Simulation summary

When the (10-10) facet of NiAs-type VP (space group P63/mmc) is calculated with r2SCAN+rVV10, the E_surf is 2.03 J/m^2.